First-principles data

According to optB86b-vdW on r2SCAN geometries, interstitial Cu diffusion in hexagonal TaN (P6̄2m, #189) (remark: not checked against measurements; may not be converged with the cell's size) has a solution energy at the highest saddle point, relative to bulk Cu of 8.98 eV.

According to r2SCAN meta-GGA, Ir migration by the interstitial mechanism in Nb (Im-3m) (remark: not checked against measurements) has a solution energy at the highest saddle point, relative to bulk Ir of 1.75 eV.

According to r2SCAN meta-GGA, interstitial Fe diffusion in tetragonal MoSi₂ (I4/mmm, #139) (remark: not checked against measurements; may not be converged with the cell's size) has a solution energy at the highest saddle point, relative to bulk Fe of 6.45 eV.

At the RPBE on r2SCAN geometries level, Ge migration by the interstitial mechanism in WSi2 (I4/mmm) (remark: not checked against measurements; may not be converged with the cell's size) shows a solution energy at the highest saddle point, relative to bulk Ge of 8.75 eV.

According to PBEsol on r2SCAN geometries, interstitial Ga diffusion in hexagonal ZrB₂ (P6/mmm, #191) (remark: not checked against measurements; may not be converged with the cell's size; a lower path may be missing) has a solution energy at the highest saddle point, relative to bulk Ga of 12.31 eV.